| Compound | Functional | Band offset VBM(GeO₂) − VBM(As₂SO₆) [eV] | Band offset CBM(GeO₂) − CBM(As₂SO₆) [eV] |
|---|---|---|---|
| P4₂/mnm GeO₂(100) on P2₁2₁2 As₂SO₆(001) | r²SCAN+rVV10 with HSE06 band edges | -1.43 | -3.40 |